Simulation summary

crystal	case	functional	remark	result
amorphous carbon-doped silicon oxide (SiCOH) with a methyl/Si molar ratio of one third (represented by Si₃₀C₁₀O₅₅H₃₀)	one N2 molecule, at one cell's lowest site, centred 3.24 Å from the nearest atom of the undisturbed glass, closest contact N to H 2.99 Å	r2SCAN+rVV10	not checked against measurements; the glass is a bond-switching model	insertion energy (from the gas phase, negative when bound) -0.27 eV; ZPE correction to the solution energy 0.02 eV
interstitial P in the subsurface of Si-terminated tetragonal MoSi₂(112)	1.2 P atoms/nm², most stable site up to 2.15 Å deep	rev-vdW-DF2	this method missed its lab check on pure metals; a host atom moved far off its site; metastable, as a structure with a displaced host atom lies over 1 eV lower	P absorption energy E_abs referenced to gas-phase PH₃ − 3/2 H₂ (negative values are exothermic) 3.20 eV; energy difference ΔE with respect to P at the surface adsorption site 4.26 eV
orthorhombic antipolar ZrO₂ (space group No. 61, Pbca) containing strontium on 3.12% of its cation sites and charge-balancing oxygen vacancies on 1.56% of its O sites	clamped to the polar phase's (111) plane at 0% biaxial strain, in its own lowest orientation, one quasi-random Zr31SrO63 cell	r2SCAN	not checked against measurements	short lattice constant of the pseudocubic cell 5.065 Å; intermediate pseudocubic lattice constant 5.126 Å; length of the longest pseudocubic cell edge 5.289 Å
AlMe2Cl adsorbed on chlorinated α-Al2O3(0001), with 5.1 terminal Cl and 5.1 bridging OH per nm²	coverage 0.73 per nm², intact	r2SCAN+rVV10	not checked against measurements	E_ad with ½ E([AlMe2Cl]2) as the gas-phase reference -0.08 eV